| Compound | System | Theory | Remark | Segregation energy from the same sort of site in bulk NiAl (negative if bound) (most stable site) [eV] |
|---|---|---|---|---|
| substitutional Cu on the Ni site at the Σ5(210)[001] symmetric tilt grain boundary of CsCl-type NiAl | areal solute density 1.36 atoms/nm² | r2SCAN | not checked against measurements | -0.31 |